Computed values

Crystal	Symmetry	Method	Energy of mixing ΔE_mix (reference states: Al2BNP2 and Al2BNAs2, both in space group Cm) [meV atom⁻¹]
Al4B2N2AsP3	P1	hybrid DFT (HSE06)	-1.425